Calculated properties

Compound; Symmetry; Theory; Remark; Lowest zone-centre optic mode frequency (negative when imaginary) [cm⁻¹]
ordered Zr₀.₅Ti₀.₅S; P4mm, tetragonal; DFT (PBEsol); -; 45.98
Cd₆Te₅Se; P31m, trigonal; Stillinger-Weber (force field); -; 55.95
AgSO3F; C2/m; SevenNet-l3i5+D3(BJ) (machine-learned potential); -; 17.02
RuRhCoAl₃; Amm2, orthorhombic; MACE-MPA-0 (machine-learned potential); -; 140.7
ordered AlP₀.₆As₀.₄; Imm2, orthorhombic; PET-MAD-S 1.6 (machine-learned potential); -; 82.99
Ti3Ta3Ru4Cu2; P-3m1; PET-OMAD-S (machine-learned potential); -; 46.12
RuNiSi4; P4/mmm; MACE-MPA-0 (machine-learned potential); doubtful: it relaxed to a cell whose proportions differ from the given one's by over 8%; 93.09
PbCdSSe; R3m, rhombohedral; SevenNet-0 (machine-learned potential); -; 30.22
InGaAlSb₃; P3m1, trigonal; DFT (PBE); -; 35.33
HfMoP₂; Imm2, orthorhombic; PET-MAD-S 1.6 (machine-learned potential); -; 142.2
Sc2TiSiO7; Cm; MACE-MPA-0 (machine-learned potential); -; 137.1
TiSnSe4; P2/m; DFT (LDA); -; 51.83